## CH3C(CH2)CH3 adsorbed on Si-terminated Mo3Si(110)
rev-vdW-DF2 results
remark: this method missed its lab check
adsorption energy E_ads (negative = bound): -0.59 eV
formation energy relative to CH4(g) and H2(g): 2.70 eV

## amorphous HfO2 surface with an OH density of 6.7 nm⁻², bis(cyclopentadienyl)dimethylhafnium adsorbed, supercell area of 1.19 nm²
rev-vdW-DF2//r2SCAN+rVV10 results
remark: not checked against measurements; one patch of a glass that a learned potential made
E_ads of the molecule (negative = bound): -1.01 eV

## Zr2Au (I4/mmm), r2SCAN structure
PBEsol + Boltzmann transport with a constant mean free path results
remark: not checked against measurements; the lattice has imaginary phonons at 295 K in one or more functionals
transverse orbital magnetoresistance Δρ/ρ at Bλ = 100 T nm (averaged over three axes): 1.1 %
transverse orbital magnetoresistance Δρ/ρ at Bλ = 1000 T nm (averaged over three axes): 37 %
ordinary (orbital) longitudinal magnetoresistance averaged over three axes at a field–mean-free-path product of 100 T nm: 0.70 %
ordinary (orbital) longitudinal magnetoresistance averaged over three axes at a field–mean-free-path product of 1000 T nm: 16 %

## AlN (10-10) facet with one Al–NH2 bond per top Al and one N–H bond per top N, reaction N-AlMe(OiPr)* + NH2 → N-AlMe(OCMe2)* + NH3 (hydrogen abstraction by a radical; following N-H* + AlMe2(OiPr) → N-AlMe(OiPr)* + CH4; the grafted Al is bonded to one N and one NH2 of the surface), simulation cell of area 0.93 nm²
HSE06-D3(BJ)//r2SCAN+rVV10 results
remark: not checked against measurements; no saddle was found
overall barrier height including desorption, max(E_j − E_i) over all states i and later states j: 0.26 eV

## a-Ga-Zn-O (cation ratio Ga:Zn = 2:1), O atom (bonded to 1 Ga and 2 Zn at 1.84 to 2.01 Å), quenched, defect-free, sample ID 2
r2SCAN with semicore states results
remark: such values missed their lab check; a learned potential made the glass
¹⁷O QCC (C_Q): 4.64 MHz

## reaction in water of the NH2O⁻ anion with the silicon nitride model compound SiF3-N(SiH3)2 to break the Si–N bond, extra explicit waters: 3, etchant: 1 M, mechanism: associative
r2SCAN-D4/SMD//B3LYP-D4 results
remark: this method missed its lab check; the change with temperature is unreliable; rough, as its top isn't a saddle; ωB97M-V's Si-N barriers are far below those from measured etch rates
log10(k_Eyring/s⁻¹) per bond at 80 °C with 1 mol/L etchant: -30.0

## Ru(0001) (clean surface), reaction [C5H14NSi]* + Ti(NMe2)4 → NMe2* + [C5H14NSi]Ti(NMe2)3* (Ti(NMe2)4 = tetrakis(dimethylamido)titanium) at a full inhibitor layer of (dimethylamino)trimethylsilane (bound by SiMe3(NMe2) → SiC5H14N* + ½ H2; 1.9 per nm²), 1.57 nm² supercell, gas pressure 10 Pa
transition-state theory on rev-vdW-DF2//r2SCAN+rVV10 results
remark: not checked against measurements; from a constrained structure, not a true saddle; with estimated vibrations
log k (base 10, k in s⁻¹) for the surface reaction from the adsorbed state at 250 °C: -14.3

## adsorbed CHCHCHCHCCHO on Ir(211)
RPBE//rev-vdW-DF2 results
remark: the same calculation in rev-vdW-DF2 missed its lab check
ΔE_form with CH4, H2O and H2 gases as the energy reference: 7.16 eV

## low-density a-InGaZnO4 model with ρ = 5.24 g·cm⁻³, O atom (bonded to 3 In; 1.97 Å from the defect) at an O vacancy (charge +2; the missing O was bonded to 3 In and 1 Zn; nearest metals In at 2.4 Å, In at 2.6 Å, Zn at 2.8 Å, In at 3.2 Å and Zn at 3.3 Å)
r2SCAN results
remark: not checked against measurements; a learned potential made the glass; includes a lasting rearrangement of the glass; without the cell's charged background, about 0.2 eV higher per unit of positive charge; with the core hole its sign may differ
initial-state O 1s core-level shift (CLS) from the mean O binding energy in the defect-free film: -0.11 eV
change in the atom's initial-state O 1s binding energy on introducing the defect: 0.06 eV

## CH3O bound to the Si-terminated (210) face of HfSi (unit cell with b < c < a)
r2SCAN+rVV10//rev-vdW-DF2 results
remark: the same calculation in rev-vdW-DF2 missed its lab check
ΔE_form with CH4, H2O and H2 gases as the energy reference: -0.28 eV

## beta-Ga2O3, arsenic in an interstitial position (As_i)
DD-RSH-CAM results
remark: a lower state may be missing; the host's gap may be too wide; this method missed its lab check
(3+/+) CTL above the VBM: 3.95 eV
(3+/+) CTL below the CBM: 1.79 eV
(+/−) CTL above the VBM: 4.47 eV
(+/−) CTL below the CBM: 1.27 eV

## S-decorated Σ11 (113)[1-10] STGB of FCC Cu, substitutional at Cu site, 1.18 solute atoms/nm²
r2SCAN results
minimum S-Cu distance: 2.38 Å
net atomic charge of the S solute from Bader analysis: -0.76 e
additional expansion perpendicular to the boundary plane vs. the clean boundary: 0.03 Å